{"compound": "TiInK2I6", "space_group": "No. 1", "method": "r²SCAN+U+rVV10", "average electron effective mass [m_e]": 10.00}
{"compound": "CoBi2SbO8", "space_group": "No. 65", "method": "r²SCAN+U", "number of 6s electrons per bismuth atom in filled states": 1.3, "barycentre of the filled part of the Bi 6s band referenced to the Fermi energy [eV]": -9.91, "number of 6p electrons per bismuth atom in filled states": 1.1, "barycentre of the filled part of the Bi 6p band referenced to the Fermi energy [eV]": -5.66, "number of 3d electrons per cobalt atom in filled states": 7.1, "barycentre of the filled part of the Co 3d band referenced to the Fermi energy [eV]": -3.51}
{"compound": "CuPO4", "space_group": "No. 62", "method": "r²SCAN", "number of 3d electrons per copper atom in filled states": 9.0, "occupied Cu 3d band centre relative to the VBM [eV]": -2.78, "number of 3p electrons per phosphorus atom in filled states": 1.0, "occupied P 3p band centre relative to the VBM [eV]": -5.34, "number of 2p electrons per oxygen atom in filled states": 5.0, "occupied O 2p band centre relative to the VBM [eV]": -3.22}
{"compound": "aluminium trifluoride", "space_group": "No. 129", "experiment": "AlF3 (R-3c): band gap = 11.0 eV (approximate value)", "method": "r²SCAN", "r2SCAN Eg w/o SOC [eV]": 8.61}